First-principles data

CdPSe2S (space group C2/m, no. 12) / r2SCAN+rVV10 / electron effective mass along b 0.19 m_e / electron effective mass at 3° from the a axis 0.20 m_e / electron m* at 3° relative to the a–b plane normal 0.83 m_e
2H-WS2 (space group P63/mmc) / r2SCAN+rVV10 / conduction-band effective mass parallel to the ab plane 0.63 m_e / electron mass parallel to the c-axis 0.58 m_e
CoAsO4 (space group Imma, no. 74) / r2SCAN+U / electron mass parallel to the c-axis 1.2 m_e / effective electron mass in the a direction 1.4 m_e / electron effective mass along b 1.5 m_e
Pd2N2F3 (space group C2/m) / r2SCAN+rVV10 / electron effective mass at 2° from the a axis 0.46 m_e / electron m* at 2° relative to the a–b plane normal 6.8 m_e / electron effective mass along b 7.3 m_e